Simulation summary

r2SCAN+rVV10 predicts that the etch step (*O)3Si(OH) + H2O(g) + H2O(g) → (*O)2Si(OH)2 + *OH + H2O(g) (H2O breaking the Si-O back bond, with a second H2O as the proton's relay) on amorphous SiO2 with 1.4 × 10¹⁴ free OH groups/cm² (reaction site: Si, initial bonds to O: 1.62, 1.63, 1.65 and 1.66 Å, bond broken: 1.66 Å, cell area: 1.45 nm²) (remark: not checked against measurements; one patch of a glass that a learned potential made; one site of one small amorphous model; the surface is metastable, as it has a lower form) has a co-adsorption energy of the two reactant molecules (negative if bound) of -1.44 eV, a reaction energy ΔEr (free reactants → free products) of -1.78 eV, a final-state energy relative to the separated reactants (products still adsorbed) of -2.29 eV and an energy required to desorb the volatile reaction product of 0.51 eV.